Simulation summary

crystal & case & theory & remark & initial-state Ga 1s binding-energy shift (relative to its element's mean in the defect-free film) [eV] & initial-state Ga 1s binding-energy shift (relative to the same atom without the defect) [eV] \\
\hline
amorphous InGaZnO₄ & Ga atom (bonded to 4 O; 3.99 Å from the defect) at an O vacancy holding one H (charge +1; as H on metal; the missing O was bonded to 1 In, 1 Ga and 1 Zn; nearest metals Ga at 1.8 Å, Zn at 2.1 Å, In at 2.4 Å, Zn at 3.0 Å and Ga at 3.5 Å) & r²SCAN & not checked against measurements; a learned potential made the glass; includes a lasting rearrangement of the glass; without the cell's charged background, about 0.2 eV higher per unit of positive charge; with the core hole its sign may differ & -0.38 & -0.12 \\